Simulation summary

Task: estimate the r2SCAN result for Nb6PdPt in Pm-3.
Answer: compression modulus 206 GPa